amorphous Ga-Zn-O with Ga:Zn = 1:1, Zn atom (bonded to 4 O; 2.11 Å from the defect) at an O vacancy holding one H (charge +1; as H on metal; the missing O was bonded to 1 Ga and 3 Zn; nearest metals Zn at 2.0 Å, Zn at 2.0 Å, Ga at 2.1 Å, Zn at 2.1 Å and Ga at 3.2 Å) by r²SCAN (remark: not checked against measurements; a learned potential made the glass; without the cell's charged background, about 0.2 eV higher per unit of positive charge; with the core hole its sign may differ) → Zn 1s binding energy shift without final-state effects, relative to the Zn average in the defect-free film 0.11 eV, initial-state Zn 1s core-level binding energy shift relative to the same atom in the defect-free structure 0.07 eV
a-In–Ga–Zn–O with cation ratio In:Ga:Zn = 5:1:6, O atom (bonded to 1 In, 1 Ga and 2 Zn; 2.30 Å from the defect) at interstitial H (charge -1; as a hydroxyl; nearest metals Zn at 2.4 Å, Zn at 2.4 Å, Zn at 2.4 Å, Ga at 2.6 Å and In at 2.7 Å) by HSE06 on r²SCAN geometries (remark: such values missed their lab check; a learned potential made the glass; it may ionize in a larger cell; metals trap two of the electrons, and in HSE06 such forms are almost never as stable as charge +1; includes a lasting rearrangement of the glass) → C_Q(¹⁷O) -2.02 MHz
bare anatase TiO2(101), surface Ti atom (bonded to 5 O, and to O of the adsorbate; 0.6 Å below the adsorbate-free surface's top heavy atom) beside intact adsorbed AlMe2(OiPr), coverage 0.86 per nm² by r²SCAN on r²SCAN+rVV10 geometries (remark: less sure, as electrons probably drifted into a level that the hole pulls down) → q$_{Bader}$(Ti) with the core hole (hole charge included) 2.09 e
gas-phase dissociation NbF5(PMe3)⁺ (in loosely held pieces) → NbF4(PMe3) + F⁺ by ωB97M-V//ωB97X-D3(BJ) (remark: not checked against measurements) → fragmentation energy at 0 K 14.13 eV